O-transfer step from adsorbed CH2C(C)C(C)CH2O to the Ru(0001) surface, CH2C(C)C(C)CH2O* → CH2C(C)C(C)CH2* + O*; rev-vdW-DF2; C-O distance in the transition state (breaking bond) 1.99 Å; magnitude of the transition state's imaginary frequency (rigid slab) 391 cm-1; net Bader charge on the adsorbate in the transition state -1.67 e; zero-point correction to the forward barrier -0.06 eV
dissociation step *HCOOH → *HCO + *OH on the (321) facet of Mo; rev-vdW-DF2; C-O distance in the transition state (breaking bond) 1.73 Å; magnitude of the transition state's imaginary frequency (rigid slab) 285 cm-1; net Bader charge on the adsorbate in the transition state -1.07 e; zero-point correction to the forward barrier -0.07 eV